DFT results

When CuZrGeSi (P4/nmm) is calculated with SevenNet-l3i5 (machine-learned potential), the E_f is -0.5 eV atom⁻¹.
When barium strontium calcium oxide (BaSrCa2O8) (C2/m) is calculated with SevenNet-l3i5 (machine-learned potential) (remark: doubtful: it relaxed to a cell whose proportions differ from the given one's by over 8%), the E_f is -1.9 eV atom⁻¹.
When zinc tin telluride (Zn4SnTe5) (I4/mmm) is calculated with MACE-MPA-0 (machine-learned potential), the E_f is -0.2 eV atom⁻¹.
We ran DFT-r2SCAN on titanium tungsten boride (TiWB2) (Amm2) and found that its E_f is -0.8 eV atom⁻¹.
When the Ti-Ru-Zn-Cd compound Ti3RuZnCd (I4/mmm) is calculated with DFT-r2SCAN, the E_f is -0.3 eV atom⁻¹.
We ran PET-OMat-S (machine-learned potential) on Hf3Ti2CN4 (P-6m2) and found that its E_f is -1.2 eV atom⁻¹.
When barium cadmium copper oxide (BaCd2CuO4) (Amm2) is calculated with DFT-r2SCAN, the E_f is -1.3 eV atom⁻¹.
When MgGeAs2O8 (C2/m) is calculated with DFT-r2SCAN, the E_f is -1.7 eV atom⁻¹.